Computed values

crystal; space group; case; theory; remark; result
TiN; Fm-3m; on the lattice of ZrN; optB86b-vdW; without LO-TO splitting; highest Γ-point phonon frequency 263 1/cm
BiSbS3; -; two-dimensional (2D) nanosheet; PBEsol; -; electron affinity 5.4 eV
TaMoS2Se2; P3m1; pressure: 1.5 GPa; PBE+D3(BJ); -; volumetric strain -2.709 %
K2NiO2; I4/mmm; -3.6% biaxial strain in the (001) plane; PBEsol; -; lowest Γ-point phonon frequency excluding acoustic modes (imaginary reported as negative) 89.17 1/cm
InSbPAs; Pmm2; +1.5% isotropic strain within the (010) plane; PBE; -; volume 25 A^3/atom
Hf4SSe7; -; two-dimensional (2D) nanosheet; PBE; -; ionization potential 5.6 eV
ScB2N3; R-3c; -; rev-vdW-DF2; without LO-TO splitting; highest Γ-point phonon frequency 1174 1/cm
HfZr2CN2; I4mm; -; PBE; -; "density of states within about 0.2 eV of the Fermi energy 0.264 states/eV per atom; orientationally averaged unscreened plasma frequency 6.293 eV; intraband plasma energy for polarisation parallel to the basal plane 7.011 eV; free-carrier plasma energy in the c direction 4.528 eV; direction-averaged ρλ 10.72 10⁻¹⁶ Ω m²; ρ0λ within the basal plane 8.797 10⁻¹⁶ Ω m²"
Ba2SnPbO6; P4/mmm; -; PBE+D3; -; heat of formation -2.0 eV per atom
Ta5NbC3; Cm; (100) plane strained biaxially by -3%, remaining dimensions unchanged; PET-MAD-S 1.6 (machine-learned potential); -; "energy difference ΔE with respect to the unstrained lattice 47.98 meV atom⁻¹; average in-plane normal stress (+ tensile, − compressive) -19.53 GPa"
Ge2SSe; Pmn21; +3% biaxial strain in the (010) plane, other dimensions held; rev-vdW-DF2; doubtful; orientationally averaged effective hole mass (harmonic average) 1.584 m_0
SnGeSi2O8; Imm2; (100) plane strained biaxially by +2.4%, remaining dimensions unchanged; rigid-ion Morse (force field); -; "energy difference ΔE with respect to the unstrained lattice 20.23 meV atom⁻¹; average in-plane normal stress (+ tensile, − compressive) 13.05 GPa"